DFT results

## (0001)-oriented hexagonal BaLaY3Si3O13 surface (P6_3, hexagonal)
r2SCAN results
surface energy σ: 0.73 J/m2

## (110)-oriented cubic Cs2TlAsTe3 surface (P2_13, cubic)
r2SCAN+rVV10 results
surface energy σ: 0.27 J/m2

## (10-1)-oriented monoclinic B6O7N5H11 surface (P2_1, monoclinic)
r2SCAN+rVV10 results
surface energy σ: 0.47 J/m2

## (101)-oriented orthorhombic TlAgZn2As2Se6 surface (I222, orthorhombic)
r2SCAN results
remark: perhaps lowered by a distortion
surface energy σ: 0.40 J/m2

## (116)-oriented tetragonal Bi2O2Te surface (I4/mmm, tetragonal)
r2SCAN results
surface energy σ: 0.40 J/m2

## Ca6La6ScGa6Al6Hf6SbO48 (R-3), (10-11) surface
r2SCAN results
remark: perhaps lowered by a distortion
surface energy σ: 1.50 J/m2

## (21-30)-oriented hexagonal MoCrC2 surface (P-6m2, hexagonal), without spin polarization
r2SCAN results
surface energy σ: 3.37 J/m2

## (011)-oriented triclinic Cs2Rb2TiO4 surface (P-1, triclinic)
r2SCAN results
surface energy σ: 0.24 J/m2